Computed values

Task: estimate the HSE06-D3(BJ)//r2SCAN+rVV10 result for the reaction [C4H10O3P]* + Mo(CO)6 → [C4H10O3P]Mo(CO)5* + CO at a full inhibitor layer of butylphosphonic acid (bound by BuPO3H2 + OH* → PC4H10O3* + H2O; 3.4 per nm²) on OH-terminated amorphous SiO2 (4.1 OH nm⁻²) (1.45 nm² of surface per supercell) (remark: not checked against measurements; an unconfirmed saddle; one patch of a glass that a learned potential made; the slab has a lower form).
Answer: transition-state energy (relative to the separated reactants) 0.70 eV and activation barrier (from the adsorbed state) 1.52 eV